Relaxed structures from a DFT study of Cu on Al's site at the Al core of the 30° Shockley partial in AlAs (F-43m)

They can include metastable forms and reference structures, such as a clean host or a free molecule. Learned potentials proposed many of the starting structures, and made any amorphous part.

The defect in the dipole's cell (Al287As288Cu, charge -1, net moment 1 μB), relaxed in r2SCAN:
576
Lattice="21.4726 -19.6914 0.9582 20.3661 19.6914 -0.876 0 0 16.0645" pbc="T T T"
As 12.51 9.414 -0.37
Al 14.843 10.237 -0.259
Al 28.772 10.238 -0.304
As 17.219 6.14 -0.199
As 24.189 6.131 -0.159
Al 19.544 6.95 -0.163
Al 26.5 6.951 -0.21
As 19.514 9.409 -0.184
As 26.466 9.406 -0.223
Al 21.836 10.223 -0.176
As 14.863 12.707 -0.247
Al 17.198 13.519 -0.168
Al 24.151 13.5 -0.174
As 21.95 2.855 -0.075
Al 17.289 3.683 -0.129
Al 24.259 3.674 -0.092
As 21.835 12.682 -0.148
As 17.252 15.982 -0.096
As 24.17 15.958 -0.101
Al 19.587 16.81 -0.06
Al 15.242 0.41 0.036
As 12.995 -0.464 0.101
Al 22.083 0.398 0.05
Al 19.908 -2.873 0.172
Al 26.897 -2.871 0.246
Al 13.019 -2.927 0.273
As 29.334 -6.962 0.395
As 31.674 -3.615 0.393
Al 10.749 -6.309 0.464
Al 31.661 -6.093 0.488
As 10.781 -3.898 0.468
As 8.404 -7.013 0.599
Al 6.108 -2.903 0.719
Al 34.021 -2.812 0.799
As 6.148 -0.431 0.878
As 41.202 -0.414 1.031
Al 3.906 0.439 0.961
As 34.166 -0.361 1.143
Al 38.891 0.416 1.061
As 4.233 2.884 1.206
Al 6.599 3.677 1.283
As 6.652 6.141 1.379
Al 34.521 3.746 1.454
As 34.579 6.195 1.504
As 32.214 3.021 1.632
Al 8.999 6.93 1.557
Al 11.343 10.26 1.616
As 11.443 2.815 1.662
As 13.707 6.136 1.713
Al 29.956 7.006 1.669
As 29.94 9.45 1.685
As 9.599 -0.619 1.764
Al 13.766 3.674 1.787
As 27.664 6.141 1.791
Al 23.031 6.947 1.849
Al 16.038 6.956 1.792
As 16.019 9.42 1.762
As 22.996 9.405 1.83
Al 18.347 10.234 1.818
Al 25.312 10.221 1.794
As 18.357 12.696 1.842
As 25.302 12.676 1.819
As 18.468 2.861 1.902
As 25.423 2.856 1.924
Al 20.785 3.675 1.923
Al 27.727 3.679 1.854
As 20.713 6.133 1.854
Al 20.683 13.513 1.866
As 20.727 15.974 1.94
Al 23.05 16.806 1.928
As 30.054 -0.438 1.982
Al 11.796 0.395 2.033
As 16.334 -0.417 2.091
As 23.256 -0.424 2.072
Al 18.631 0.408 2.062
Al 25.559 0.399 2.055
As 18.731 -16.817 2.179
Al 21.053 -15.989 2.154
As 21.133 -13.528 2.24
As 21.08 -3.693 2.192
Al 16.447 -2.874 2.208
Al 23.396 -2.879 2.201
Al 16.52 -12.691 2.298
Al 23.458 -12.71 2.255
As 16.528 -10.236 2.329
As 23.485 -10.249 2.285
Al 18.841 -9.422 2.284
Al 25.814 -9.436 2.333
As 18.821 -6.965 2.271
As 25.806 -6.976 2.307
Al 14.187 -6.17 2.343
Al 21.137 -6.15 2.257
As 14.152 -3.714 2.295
As 28.091 -3.698 2.293
Al 30.414 -2.838 2.332
Al 32.191 0.666 2.29
Al 28.134 -6.155 2.379
Al 9.574 -3.022 2.401
As 30.493 -10.282 2.474
Al 11.899 -9.461 2.459
As 11.891 -7.02 2.486
As 32.834 -6.952 2.524
Al 7.248 -6.204 2.623
Al 35.175 -6.154 2.715
As 7.258 -3.755 2.678
As 35.226 -3.691 2.786
Al 7.501 0.399 2.771
Al 37.58 -2.882 2.885
As 2.796 -0.42 2.956
Al 0.507 0.421 2.997
As 37.793 -0.427 3.076
Al 35.496 0.383 3.137
As 7.823 2.818 3.275
As 35.653 2.859 3.419
Al 33.432 6.998 3.536
Al 10.196 3.59 3.61
As 10.181 6.076 3.591
As 12.512 9.416 3.647
Al 31.145 3.818 3.691
As 31.105 6.252 3.676
Al 12.511 6.938 3.699
Al 28.785 10.241 3.713
As 14.955 2.858 3.834
As 17.216 6.137 3.815
Al 26.511 6.955 3.804
As 19.515 9.412 3.828
As 26.475 9.413 3.793
Al 14.846 10.236 3.76
Al 21.837 10.23 3.838
As 14.865 12.703 3.777
Al 24.163 13.514 3.839
As 21.959 2.857 3.944
As 28.892 2.856 3.859
Al 17.281 3.677 3.889
Al 24.269 3.674 3.927
As 24.199 6.133 3.859
Al 19.54 6.952 3.852
As 21.844 12.692 3.863
Al 17.199 13.514 3.855
As 17.252 15.975 3.936
As 24.211 15.976 3.906
Al 29.004 0.38 4.037
Al 19.586 16.805 3.964
As 12.809 -0.434 4.132
As 19.808 -0.416 4.077
As 26.701 -0.425 4.097
Al 15.118 0.406 4.062
Al 22.111 0.402 4.075
As 22.206 -16.81 4.153
Al 17.588 -15.992 4.208
Al 24.544 -15.985 4.175
As 17.61 -3.693 4.22
As 24.577 -3.698 4.231
Al 19.916 -2.872 4.192
As 17.664 -13.528 4.29
As 24.621 -13.524 4.263
Al 19.979 -12.705 4.257
Al 26.959 -12.715 4.336
As 19.999 -10.244 4.29
Al 15.373 -9.425 4.349
Al 22.32 -9.427 4.29
As 15.354 -6.972 4.343
As 22.306 -6.968 4.273
Al 24.63 -6.156 4.301
Al 17.661 -6.149 4.28
Al 12.965 -2.89 4.285
Al 26.901 -2.874 4.271
As 13.069 -10.252 4.444
As 26.993 -10.248 4.353
As 29.343 -6.953 4.409
As 31.701 -3.593 4.403
Al 29.33 -9.43 4.459
Al 10.705 -6.167 4.477
Al 31.672 -6.083 4.499
As 10.668 -3.7 4.478
As 8.402 -6.999 4.617
Al 6.169 -2.887 4.729
Al 34.081 -2.855 4.807
As 6.376 -0.422 4.823
Al 4.058 0.414 4.926
Al 32.288 0.664 4.892
As 41.205 -0.421 5.077
Al 38.912 0.417 5.126
As 34.435 -0.444 5.198
As 4.257 2.872 5.206
Al 6.618 3.661 5.282
As 6.662 6.132 5.381
Al 34.57 3.76 5.46
As 34.596 6.206 5.524
Al 9.005 6.927 5.568
Al 11.344 10.264 5.631
As 11.416 2.805 5.689
As 32.29 2.99 5.674
As 13.701 6.126 5.731
Al 29.965 6.998 5.713
As 29.943 9.446 5.712
Al 13.746 3.66 5.81
As 27.669 6.142 5.809
Al 16.033 6.947 5.808
As 16.021 9.41 5.777
As 22.993 9.407 5.843
Al 18.349 10.227 5.833
Al 25.308 10.222 5.807
As 25.298 12.677 5.836
As 18.466 2.863 5.916
As 25.434 2.856 5.944
Al 20.782 3.677 5.935
Al 27.737 3.681 5.858
As 20.711 6.135 5.868
Al 23.028 6.949 5.861
As 18.366 12.688 5.857
Al 20.691 13.512 5.879
Al 23.07 16.811 5.934
As 30.311 -0.357 6.039
As 20.746 15.972 5.951
As 16.324 -0.416 6.067
As 23.275 -0.419 6.108
Al 18.621 0.408 6.056
Al 25.585 0.401 6.105
As 18.738 -16.813 6.201
Al 21.059 -15.984 6.173
As 21.085 -3.688 6.214
Al 16.43 -2.872 6.213
Al 23.403 -2.874 6.223
Al 11.643 0.38 6.15
As 21.137 -13.523 6.256
Al 16.535 -12.682 6.315
Al 23.462 -12.7 6.271
As 23.492 -10.239 6.3
Al 18.847 -9.415 6.303
Al 25.822 -9.425 6.35
As 18.824 -6.959 6.292
As 25.822 -6.961 6.322
Al 14.18 -6.16 6.349
Al 21.14 -6.145 6.276
As 14.133 -3.705 6.288
As 28.131 -3.67 6.306
Al 30.459 -2.796 6.347
As 16.534 -10.228 6.35
Al 28.153 -6.135 6.394
As 30.496 -10.283 6.488
Al 11.895 -9.447 6.454
As 11.88 -7.003 6.454
As 32.834 -6.945 6.541
Al 7.24 -6.196 6.644
Al 9.551 -2.965 6.574
Al 35.179 -6.163 6.744
As 7.244 -3.754 6.721
As 35.23 -3.7 6.83
Al 37.58 -2.878 6.915
As 9.588 -0.587 6.949
As 2.87 -0.415 6.918
Al 7.423 0.412 6.941
Al 0.578 0.421 6.984
As 37.777 -0.418 7.139
Al 35.491 0.46 7.221
As 7.785 2.846 7.308
As 35.671 2.908 7.457
Al 10.17 3.587 7.631
As 10.175 6.076 7.609
Al 33.434 7.005 7.553
Al 31.162 3.713 7.722
As 31.133 6.176 7.699
Al 12.505 6.936 7.713
As 12.511 9.413 7.661
Al 28.77 10.25 7.722
As 14.963 2.857 7.848
As 17.217 6.142 7.833
Al 26.5 6.952 7.818
As 19.514 9.412 7.847
As 26.467 9.408 7.805
Al 14.849 10.222 7.776
As 14.877 12.685 7.792
As 28.882 2.884 7.887
Al 17.28 3.684 7.903
Al 24.262 3.676 7.938
As 24.189 6.133 7.871
Al 19.541 6.953 7.868
Al 21.835 10.229 7.855
As 21.838 12.688 7.883
Al 17.209 13.505 7.868
Al 24.155 13.511 7.856
As 17.275 15.966 7.945
As 24.187 15.969 7.929
As 21.951 2.857 7.956
Al 19.61 16.803 7.977
As 12.932 -0.438 8.127
As 19.774 -0.413 8.092
As 26.824 -0.406 8.114
Al 15.191 0.405 8.075
Al 22.085 0.401 8.088
Al 29.148 0.449 8.051
As 22.227 -16.809 8.162
Al 17.617 -15.979 8.236
Al 24.562 -15.987 8.179
As 17.591 -3.686 8.233
As 24.601 -3.683 8.245
Al 19.902 -2.869 8.206
As 17.676 -13.518 8.31
As 24.63 -13.525 8.272
Al 19.99 -12.698 8.275
Al 26.969 -12.723 8.343
As 20.009 -10.238 8.305
Al 22.329 -9.42 8.306
As 22.318 -6.96 8.288
Al 17.65 -6.143 8.296
Al 24.643 -6.144 8.316
Al 12.978 -2.895 8.304
Al 26.93 -2.863 8.286
As 26.997 -10.252 8.366
Al 15.365 -9.418 8.366
As 15.338 -6.962 8.358
As 29.343 -6.952 8.427
As 31.69 -3.592 8.434
As 13.052 -10.233 8.458
Al 29.331 -9.432 8.474
Al 10.737 -6.255 8.499
Al 31.67 -6.083 8.521
As 10.736 -3.844 8.507
As 8.402 -7.002 8.628
Al 6.13 -2.874 8.752
Al 34.058 -2.848 8.835
As 6.207 -0.408 8.911
Al 3.952 0.43 8.981
As 41.29 -0.425 9.076
Al 39.002 0.416 9.119
As 34.289 -0.394 9.185
As 4.236 2.882 9.233
Al 6.6 3.672 9.309
As 6.654 6.139 9.408
Al 34.584 3.765 9.514
As 34.595 6.209 9.542
Al 9.001 6.924 9.586
Al 11.343 10.257 9.646
As 11.43 2.809 9.699
As 13.704 6.132 9.745
Al 29.953 7.017 9.694
As 29.937 9.461 9.708
As 32.289 2.994 9.771
Al 13.75 3.667 9.819
As 27.663 6.148 9.819
Al 16.034 6.951 9.827
As 16.019 9.413 9.8
Al 25.307 10.223 9.821
As 25.298 12.677 9.849
As 18.459 2.862 9.932
Al 20.776 3.677 9.95
Al 27.721 3.688 9.899
As 20.708 6.134 9.884
Al 23.025 6.949 9.878
As 22.992 9.406 9.86
Al 18.348 10.228 9.853
As 18.363 12.689 9.882
Al 20.688 13.511 9.901
As 9.534 -0.598 10.034
As 25.423 2.857 9.95
As 20.74 15.971 9.981
Al 23.064 16.807 9.962
As 16.304 -0.413 10.127
As 23.284 -0.418 10.096
Al 11.712 0.377 10.094
Al 18.606 0.408 10.09
Al 25.598 0.403 10.089
As 18.767 -16.813 10.22
Al 21.081 -15.984 10.188
As 21.087 -3.687 10.219
Al 16.427 -2.869 10.24
Al 23.406 -2.873 10.232
As 30.245 -0.382 10.178
As 21.148 -13.523 10.272
Al 16.537 -12.681 10.333
Al 23.471 -12.704 10.285
As 23.495 -10.242 10.316
Al 18.848 -9.415 10.315
As 18.826 -6.959 10.299
As 25.821 -6.963 10.338
Al 21.143 -6.144 10.286
As 14.128 -3.696 10.324
As 28.124 -3.673 10.332
As 16.535 -10.228 10.359
Al 25.824 -9.427 10.363
Al 14.175 -6.152 10.376
Al 28.151 -6.139 10.413
Al 30.46 -2.837 10.41
Al 32.441 0.646 10.429
As 30.493 -10.286 10.506
Al 11.892 -9.439 10.489
As 11.877 -6.994 10.518
Al 9.553 -2.961 10.483
As 32.833 -6.955 10.557
Al 7.24 -6.196 10.652
Al 35.181 -6.178 10.747
As 7.25 -3.755 10.719
As 35.24 -3.722 10.821
Al 37.593 -2.903 10.919
Al 7.513 0.398 10.889
As 2.843 -0.419 10.996
As 37.875 -0.451 11.105
Al 0.552 0.417 11.05
Al 35.615 0.395 11.147
As 7.798 2.834 11.32
As 35.699 2.865 11.471
Al 10.174 3.581 11.636
As 10.178 6.07 11.627
Al 33.431 7.01 11.568
As 31.099 6.281 11.697
Al 12.506 6.933 11.73
As 12.51 9.411 11.679
Al 28.78 10.248 11.737
Al 31.113 3.856 11.758
Al 26.502 6.962 11.832
As 26.47 9.417 11.82
Al 14.843 10.231 11.797
As 14.863 12.699 11.817
As 14.946 2.852 11.866
As 28.869 2.877 11.9
Al 17.273 3.673 11.922
As 17.212 6.133 11.851
As 24.192 6.136 11.884
Al 19.537 6.948 11.886
As 19.514 9.408 11.864
Al 21.836 10.226 11.872
As 21.843 12.687 11.9
Al 17.198 13.508 11.891
Al 24.162 13.51 11.873
As 24.207 15.972 11.948
As 21.95 2.858 11.967
Al 24.257 3.677 11.95
As 17.252 15.968 11.978
Al 19.586 16.802 12
As 19.802 -0.417 12.091
As 26.734 -0.413 12.129
Al 15.096 0.4 12.114
Al 22.102 0.402 12.084
As 22.22 -16.812 12.194
Al 17.623 -15.982 12.248
Al 24.553 -15.987 12.206
As 17.608 -3.693 12.242
Al 19.914 -2.872 12.217
As 12.777 -0.429 12.207
Al 29.044 0.413 12.178
As 17.678 -13.52 12.325
As 24.625 -13.526 12.297
Al 19.991 -12.7 12.289
As 20.005 -10.239 12.32
Al 22.325 -9.424 12.32
As 22.31 -6.964 12.302
Al 24.635 -6.151 12.332
Al 17.662 -6.148 12.308
As 24.585 -3.693 12.26
Al 12.956 -2.881 12.331
Al 26.909 -2.865 12.31
Al 26.961 -12.716 12.364
As 26.991 -10.25 12.384
Al 15.375 -9.42 12.378
As 15.354 -6.968 12.366
As 29.335 -6.963 12.444
As 13.068 -10.243 12.466
Al 29.326 -9.437 12.49
Al 10.7 -6.16 12.528
Al 31.663 -6.104 12.539
As 10.658 -3.692 12.547
As 31.682 -3.628 12.465
As 8.397 -6.995 12.644
Al 6.164 -2.897 12.765
Al 34.043 -2.853 12.794
As 6.362 -0.431 12.909
As 34.228 -0.403 12.975
Al 4.053 0.415 12.996
As 41.207 -0.425 13.115
Al 38.912 0.413 13.175
Cu 32.202 0.686 13.168
As 4.253 2.874 13.249
Al 6.606 3.679 13.315
As 6.656 6.143 13.42
Al 34.512 3.761 13.478
As 34.592 6.208 13.548
Al 9.002 6.929 13.598
As 11.393 2.782 13.733
As 32.245 2.972 13.662
Al 29.949 7.022 13.734
As 29.936 9.463 13.735
Al 11.344 10.259 13.664
Al 13.737 3.645 13.843
As 13.693 6.114 13.765
As 27.655 6.156 13.836
Al 16.027 6.941 13.843
As 16.016 9.405 13.814
Al 25.308 10.216 13.84
As 18.468 2.861 13.946
Al 27.703 3.698 13.892
As 20.711 6.133 13.9
Al 23.029 6.946 13.894
As 22.993 9.403 13.877
Al 18.346 10.223 13.869
As 18.362 12.684 13.895
As 25.295 12.67 13.871
Al 20.686 13.507 13.914
As 25.407 2.857 13.966
Al 20.784 3.675 13.966
As 20.736 15.967 13.99
Al 23.057 16.806 13.97
As 16.345 -0.423 14.091
As 23.24 -0.426 14.116
As 30.311 -0.374 14.132
Al 18.636 0.407 14.081
Al 25.537 0.399 14.103
As 18.747 -16.817 14.245
Al 21.065 -15.986 14.212
As 21.08 -3.693 14.239
Al 16.444 -2.878 14.243
Al 23.395 -2.879 14.248
As 21.137 -13.526 14.291
Al 16.529 -12.682 14.344
Al 23.46 -12.704 14.304
As 23.487 -10.244 14.333
Al 18.846 -9.418 14.333
As 18.823 -6.962 14.319
Al 21.138 -6.149 14.305
As 14.149 -3.717 14.313
As 28.107 -3.692 14.343
Al 11.654 0.373 14.272
As 16.533 -10.228 14.377
Al 25.816 -9.433 14.382
As 25.81 -6.973 14.355
Al 14.189 -6.171 14.379
Al 28.138 -6.149 14.429
Al 30.421 -2.791 14.395
As 30.494 -10.284 14.521
Al 11.897 -9.46 14.482
As 11.891 -7.02 14.48
As 32.83 -6.955 14.577
Al 7.24 -6.216 14.677
Al 9.544 -3.018 14.658
Al 35.163 -6.136 14.767
As 7.233 -3.772 14.76
As 35.194 -3.661 14.844
Al 37.547 -2.866 14.934
As 2.838 -0.418 14.968
Al 0.548 0.418 15.032
Al 7.355 0.429 15.013
As 37.633 -0.397 15.119
Al 35.289 0.464 15.156
As 9.537 -0.611 15.278
As 7.775 2.854 15.344
As 35.622 2.897 15.465
As 10.171 6.081 15.644
Al 33.421 6.997 15.577
Al 10.166 3.598 15.667
Al 31.112 3.751 15.67
As 31.107 6.207 15.712
Al 12.506 6.936 15.747
As 14.97 2.856 15.879
As 28.845 2.874 15.893
Al 28.998 0.413 15.997
As 19.779 -0.418 16.12
As 26.701 -0.422 16.117
As 22.221 -16.813 16.205
Al 24.554 -15.986 16.218
Al 17.576 -15.992 16.257
As 17.659 -13.528 16.339
As 24.624 -13.526 16.308
Al 19.976 -12.708 16.306
As 19.999 -10.246 16.337
Al 22.319 -9.43 16.339
As 22.305 -6.97 16.32
Al 17.655 -6.15 16.327
Al 24.629 -6.157 16.348
As 17.6 -3.693 16.263
As 24.575 -3.699 16.276
Al 26.961 -12.722 16.381
As 26.991 -10.254 16.401
Al 15.365 -9.427 16.396
As 15.345 -6.972 16.388
As 13.053 -10.243 16.486
Al 29.326 -9.437 16.506
